DFT results

Task: estimate the r2SCAN result for MgLa₁₂Si₅ (Immm).
Answer: avg. Bader charge (La) 0.79 e, avg. Bader charge (Mg) -1.21 e and avg. Bader charge (Si) -1.66 e

Task: estimate the r2SCAN result for GaRu₃Sc₂ (R3̄m).
Answer: avg. Bader charge (Sc) 1.55 e, avg. Bader charge (Ru) -0.99 e and avg. Bader charge (Ga) -0.13 e

Q: What does r2SCAN+U give for Sr3AlV2O9 (P-3m1)?
A: The avg. Bader charge (Sr) is 1.62 e, the avg. Bader charge (Al) is 2.60 e, the avg. Bader charge (V) is 2.29 e and the avg. Bader charge (O) is -1.34 e.

Q: What does r2SCAN give for SrIn2Ga (Amm2)?
A: The avg. Bader charge (Sr) is 1.33 e, the avg. Bader charge (In) is -0.41 e and the avg. Bader charge (Ga) is -0.51 e.

Q: What does r2SCAN give for Zn₇Au₆ (R3̄m)?
A: The avg. Bader charge (Au) is -0.42 e and the avg. Bader charge (Zn) is 0.36 e.

Q: What does r2SCAN give for Cd₇P₁₀ (Fdd2)?
A: The avg. Bader charge (Cd) is 0.65 e and the avg. Bader charge (P) is -0.45 e.

Q: What does r2SCAN give for NiGa2 (I4/mmm)?
A: The avg. Bader charge (Ni) is -0.57 e and the avg. Bader charge (Ga) is 0.29 e.

Q: What does r2SCAN+rVV10 give for Sr₂RbCs₂Br₇ (I4/mmm)?
A: The avg. Bader charge (Cs) is 0.87 e, the avg. Bader charge (Rb) is 0.91 e, the avg. Bader charge (Sr) is 1.56 e and the avg. Bader charge (Br) is -0.82 e.

Q: What does r2SCAN give for Rh₂Ba₅O₉ (P321)?
A: The avg. Bader charge (Ba) is 1.55 e, the avg. Bader charge (Rh) is 1.47 e and the avg. Bader charge (O) is -1.19 e.

Q: What does r2SCAN give for Ca2Cu4GeSi (P-3m1)?
A: The avg. Bader charge (Ca) is 1.41 e, the avg. Bader charge (Cu) is -0.44 e, the avg. Bader charge (Ge) is -0.60 e and the avg. Bader charge (Si) is -0.47 e.

Task: estimate the r2SCAN+rVV10 result for GeVSe4 (P2/m).
Answer: avg. Bader charge (Ge) 0.98 e, avg. Bader charge (V) 1.43 e and avg. Bader charge (Se) -0.60 e

Task: estimate the r2SCAN result for RhNi₂FeN (P4/mmm).
Answer: avg. Bader charge (Fe) 0.93 e, avg. Bader charge (Ni) 0.44 e, avg. Bader charge (Rh) -0.48 e and avg. Bader charge (N) -1.33 e

Task: estimate the r2SCAN+rVV10 result for lanthanum monoantimonide (P4/mmm).
Answer: avg. Bader charge (La) 1.29 e and avg. Bader charge (Sb) -1.29 e

Task: estimate the r2SCAN+U result for Np₂Ba₂O₇ (Imma).
Answer: avg. Bader charge (Ba) 1.61 e, avg. Bader charge (Np) 2.70 e and avg. Bader charge (O) -1.23 e

Task: estimate the r2SCAN result for hcp caesium.
Answer: avg. Bader charge (Cs) 0.02 e

Q: What does r2SCAN+rVV10 give for C₂₂H₂₄N₄O₈ (P1̄)?
A: The avg. Bader charge (C) is 0.50 e, the avg. Bader charge (H) is 0.15 e, the avg. Bader charge (O) is -1.24 e and the avg. Bader charge (N) is -1.21 e.

Q: What does r2SCAN give for rock-salt lutetium(III) nitride?
A: The avg. Bader charge (Lu) is 1.94 e and the avg. Bader charge (N) is -1.94 e.

Task: estimate the r2SCAN result for InPd₂Sm₂ (P4/mbm).
Answer: avg. Bader charge (Sm) 1.50 e, avg. Bader charge (Pd) -1.25 e and avg. Bader charge (In) -0.50 e

Q: What does r2SCAN+rVV10 give for TaKOBr₄ (C2)?
A: The avg. Bader charge (K) is 0.84 e, the avg. Bader charge (Ta) is 2.60 e, the avg. Bader charge (O) is -1.17 e and the avg. Bader charge (Br) is -0.57 e.

Q: What does r2SCAN+U give for TiFeBiPbO₆ (Imm2)?
A: The avg. Bader charge (Pb) is 1.43 e, the avg. Bader charge (Bi) is 1.95 e, the avg. Bader charge (Fe) is 1.87 e, the avg. Bader charge (Ti) is 2.32 e and the avg. Bader charge (O) is -1.26 e.

Task: estimate the r2SCAN result for NbW2Si6 (C222).
Answer: avg. Bader charge (Nb) 0.84 e, avg. Bader charge (W) 0.19 e and avg. Bader charge (Si) -0.20 e

Q: What does r2SCAN give for Cu₄Sr₂GeP₃ (P4̄m2)?
A: The avg. Bader charge (Sr) is 1.39 e, the avg. Bader charge (Cu) is 0.08 e, the avg. Bader charge (Ge) is -0.14 e and the avg. Bader charge (P) is -0.99 e.

Q: What does r2SCAN+rVV10 give for tetragonal silver tetraiodocadmate (I4̄2m)?
A: The avg. Bader charge (Ag) is 0.33 e, the avg. Bader charge (Cd) is 0.82 e and the avg. Bader charge (I) is -0.37 e.

Task: estimate the r2SCAN+rVV10 result for Sc7CBr12 (R3).
Answer: avg. Bader charge (Sc) 1.63 e, avg. Bader charge (C) -2.58 e and avg. Bader charge (Br) -0.74 e

Q: What does r2SCAN give for In₂TiMg₅ (Amm2)?
A: The avg. Bader charge (Mg) is 1.24 e, the avg. Bader charge (Ti) is -0.10 e and the avg. Bader charge (In) is -3.05 e.

Q: What does r2SCAN+U give for Ce₃B₂O₆Cl₃ (P6₃/m)?
A: The avg. Bader charge (Ce) is 2.22 e, the avg. Bader charge (B) is 2.39 e, the avg. Bader charge (O) is -1.53 e and the avg. Bader charge (Cl) is -0.75 e.

Q: What does r2SCAN+rVV10 give for C₁₂H₁₁CdN₅O₆ (P1̄)?
A: The avg. Bader charge (Cd) is 1.36 e, the avg. Bader charge (C) is 0.26 e, the avg. Bader charge (O) is -0.57 e, the avg. Bader charge (N) is -0.46 e and the avg. Bader charge (H) is 0.12 e.

Q: What does r2SCAN+U give for Na₂Mn(SO₄)₂·4H₂O (P2₁/c)?
A: The avg. Bader charge (Na) is 0.91 e, the avg. Bader charge (Mn) is 1.62 e, the avg. Bader charge (H) is 0.64 e, the avg. Bader charge (S) is 4.06 e and the avg. Bader charge (O) is -1.39 e.

Task: estimate the r2SCAN result for ZnIr₄La₂P₃ (P4̄m2).
Answer: avg. Bader charge (La) 1.61 e, avg. Bader charge (Ir) -0.70 e, avg. Bader charge (Zn) 0.40 e and avg. Bader charge (P) -0.28 e

Task: estimate the r2SCAN result for Cs2Th(NO3)6 (P21/c).
Answer: avg. Bader charge (Cs) 0.95 e, avg. Bader charge (Th) 2.86 e, avg. Bader charge (N) 0.90 e and avg. Bader charge (O) -0.56 e

Task: estimate the r2SCAN+rVV10 result for Sn2GeI6 (P-31m).
Answer: avg. Bader charge (Sn) 0.96 e, avg. Bader charge (Ge) 0.76 e and avg. Bader charge (I) -0.45 e

Q: What does r2SCAN give for Ga₃Mg₄ (P3̄)?
A: The avg. Bader charge (Mg) is 1.47 e and the avg. Bader charge (Ga) is -1.96 e.